DFT results

* quartz (silicon(IV) oxide) [#154], F interstitial defect: HSE (remark: a lower state may be missing; the guest may have taken a host atom's site; this method missed its lab check) upper limit of the stable charge-state range 1 e
* alpha-tin(II) oxide, Cl atom occupying an O lattice site: r2SCAN+rVV10 with HSE06 band edges (remark: a further charge may be stable; this method missed its lab check) upper limit of the stable charge-state range 1 e, minimum stable charge q_min 0.00 e
* Al7 B1 N8 [#8], C atom occupying a N lattice site, chemically ordered alloy, host site 2a with 1 B/3 Al coordination, d_avg = 1.83 Å: DD-RSH-CAM (remark: a further charge may be stable; this method missed its lab check) upper limit of the stable charge-state range 3 e, minimum stable charge q_min -1 e
* cubic diamond (carbon), substitutional Co: DD-RSH-CAM (remark: this method missed its lab check) upper limit of the stable charge-state range 1 e, minimum stable charge q_min -2 e
* germanium, substitutional P: DD-RSH-CAM (remark: this method missed its lab check) upper limit of the stable charge-state range 1 e, minimum stable charge q_min 0.00 e
* a vacancy of W in free-standing monolayer WSe2 (2H) under 2% biaxial compression: HSE (remark: a charge is only barely stable) largest stable q (signed) 1 e, most negative thermodynamically stable charge -2 e
* α-beryllium monoxide, In atom occupying a Be lattice site: DD-RSH-CAM (remark: a further charge may be stable; this method missed its lab check) upper limit of the stable charge-state range 1 e
* ordered PbZr₀.₅Ti₀.₅O₃ [#160], Hf atom occupying a Pb lattice site, at the 3a Wyckoff position with 9 O nearest neighbours, average distance 2.77 Å: DD-RSH-CAM (remark: a lower state may be missing; a further charge may be stable) upper limit of the stable charge-state range 2 e, minimum stable charge q_min 0.00 e
* disilicon dinitride oxide [#36], Y atom occupying a Si lattice site: HSE (remark: not checked against measurements) upper limit of the stable charge-state range 3 e, minimum stable charge q_min -1 e
* wurtzite CdSe [P63mc], Cr on Cd's site: DD-RSH-CAM (remark: this method missed its lab check) upper limit of the stable charge-state range 1 e, minimum stable charge q_min 0.00 e
* 2H-MoS2 [P63/mmc], interstitial B: HSE (remark: a lower state may be missing; a charge may not be stable; a further charge may be stable; this method missed its lab check) upper limit of the stable charge-state range 3 e
* α-germanium(II) telluride, Ni interstitial defect: HSE (remark: a lower state may be missing; this method missed its lab check) upper limit of the stable charge-state range 1 e, minimum stable charge q_min 0.00 e
* tetragonal lead(II) titanate, As atom occupying a Pb lattice site: r2SCAN with HSE06 band edges (remark: a further charge may be stable; this method missed its lab check) upper limit of the stable charge-state range 1 e, minimum stable charge q_min 0.00 e
* ordered In₀.₇₅Al₀.₂₅As [#215], Mo atom occupying an Al lattice site, ordered alloy: DD-RSH-CAM upper limit of the stable charge-state range 1 e, minimum stable charge q_min 0.00 e
* alpha-trisilicon tetranitride, Zn interstitial defect: HSE (remark: a lower state may be missing; a further charge may be stable; this method missed its lab check) upper limit of the stable charge-state range 2 e
* rhombohedral dibismuth tritelluride [#166], B atom occupying a Te lattice site, 6c site, 3 Bi and 2 Te neighbors at an average distance of 3.36 Å: r2SCAN+rVV10 with HSE06 band edges (remark: a further charge may be stable; this method missed its lab check) upper limit of the stable charge-state range 3 e
* red copper oxide [#224], Sb atom occupying a Cu lattice site: HSE (remark: a charge may not be stable) upper limit of the stable charge-state range 2 e, minimum stable charge q_min -2 e
* MgO [Fm-3m], H on O's site: HSE (remark: a further charge may be stable; this method missed its lab check) upper limit of the stable charge-state range 1 e, minimum stable charge q_min 0.00 e
* GaAl7N8 [Cm], Sn on Al's site, an ordered alloy, on the 4b site with 4 N neighbours at a mean 1.89 Å: DD-RSH-CAM (remark: this method missed its lab check) upper limit of the stable charge-state range 1 e, minimum stable charge q_min -1 e
* cubic perovskite strontium titanium trioxide, La atom occupying a Ti lattice site: HSE (remark: not checked against measurements) upper limit of the stable charge-state range 1 e, minimum stable charge q_min -1 e
* cubic boron monophosphide, H atom occupying a P lattice site: HSE (remark: a charge may not be stable) upper limit of the stable charge-state range 2 e
* greenockite (cadmium monosulfide), Al atom occupying a Cd lattice site: HSE (remark: this method missed its lab check) upper limit of the stable charge-state range 1 e, minimum stable charge q_min 0.00 e
* bixbyite yttrium sesquioxide, Ir atom occupying an Y lattice site, at the 8a Wyckoff position with 6 O nearest neighbours, average distance 2.28 Å: DD-RSH-CAM upper limit of the stable charge-state range 3 e, minimum stable charge q_min -2 e
* ordered InAs₀.₂₅P₀.₇₅ [#215], O atom occupying a P lattice site, ordered alloy: r2SCAN+rVV10 with HSE06 band edges (remark: this method missed its lab check) upper limit of the stable charge-state range 1 e
* wurtzite GaN [P63mc], interstitial W: DD-RSH-CAM (remark: a lower state may be missing; a further charge may be stable; this method missed its lab check) upper limit of the stable charge-state range 5 e, minimum stable charge q_min 0.00 e
* ZrO2 [Pca21], interstitial K: r2SCAN with HSE06 band edges (remark: a lower state may be missing; the carriers may be the host's own; a further charge may be stable) upper limit of the stable charge-state range 1 e, minimum stable charge q_min 0.00 e
* ordered Hf₀.₅Zr₀.₅O₂ [#2], Na interstitial defect, ordered alloy: HSE (remark: a lower state may be missing; the carriers may be the host's own; a further charge may be stable; this method missed its lab check) upper limit of the stable charge-state range 1 e, minimum stable charge q_min 0.00 e
* rutile germanium(IV) oxide [#136], Sb atom occupying a Ge lattice site: r2SCAN with HSE06 band edges (remark: a further charge may be stable; this method missed its lab check) upper limit of the stable charge-state range 1 e, minimum stable charge q_min 0.00 e
* B-ditantalum pentoxide, Mo interstitial defect: DD-RSH-CAM (remark: a lower state may be missing; a further charge may be stable; this method missed its lab check) upper limit of the stable charge-state range 6 e, minimum stable charge q_min 0.00 e
* anatase titanium(IV) oxide [#141], Mn atom occupying a Ti lattice site: r2SCAN with HSE06 band edges (remark: a further charge may be stable; this method missed its lab check) upper limit of the stable charge-state range 3 e, minimum stable charge q_min -1 e
* h-BN [P63/mmc], Sc on B's site: r2SCAN+rVV10 with HSE06 band edges upper limit of the stable charge-state range 1 e, minimum stable charge q_min -1 e
* CaF2 [Fm-3m], Sn on Ca's site: r2SCAN with HSE06 band edges (remark: a further charge may be stable) upper limit of the stable charge-state range 2 e, minimum stable charge q_min -4 e